Q: What does r2SCAN give for Sr2RuGaN in P4/mmm, no. 123?
A: The formation enthalpy is -0.44 eV atom⁻¹.